Computed values

amorphous ternary oxide containing indium and zinc in a mole ratio of 1 to 5, O atom (bonded to 1 In and 3 Zn; 3.07 Å from the defect) at an O vacancy holding one H (charge +1; as H on metal; the missing O was bonded to 4 Zn; nearest metals Zn at 1.9 Å, Zn at 2.0 Å, Zn at 2.2 Å, Zn at 2.3 Å and Zn at 2.7 Å) by DFT-r2SCAN (remark: such values missed their lab check; a learned potential made the glass) -> oxygen-17 quadrupolar coupling C_Q 1.13 MHz, quadrupole asymmetry parameter η 0.55
2×1-reconstructed Ge(100) with SH and H sharing each dimer and no alternation of the SH side along the row, reaction S-H* + AlMe3 → S-AlMe2* + CH4 (first ligand exchange), in-plane supercell area 1.28 nm² by transition-state theory on r²SCAN+rVV10 (remark: this method missed its lab check on barriers) -> log10(rate/s⁻¹) per free site from the gas at 1 Torr, 100 °C 2.8, log10(rate/s⁻¹) per free site from the gas at 1 Torr, 200 °C 2.1, log10(rate/s⁻¹) per free site from the gas at 1 Torr, 300 °C 1.6, log10(rate/s⁻¹) per free site from the gas at 1 Torr, 400 °C 1.3, lg(k/s⁻¹), adsorbed state → TS, at 100 °C 6.1, lg(k/s⁻¹), adsorbed state → TS, at 200 °C 7.5
adsorbate-free Mo(110), loss peak (mostly the C-H stretch of CH3 bonded to N; the lower in wavenumber of 2 such) in the infrared difference spectrum (after less before, reacting groups only, field normal to the surface, 20 cm-1 line width) of the step NMe2* + H* → HNMe2 (earlier: HNMe2 dissociates at a bond to H), 1.1 nm² per periodic cell by r²SCAN+rVV10 (remark: not checked against measurements; the product may have lower forms) -> per-cell reduction in infrared intensity I_IR, from peak height as a single-line equivalent 10 km/mol
*Pt(CH₂CHCH₂) → *Pt(CH₂CCH₂) + *H over Pt(111) by RPBE//rev-vdW-DF2 -> activation energy from the adsorbed reactant 1.31 eV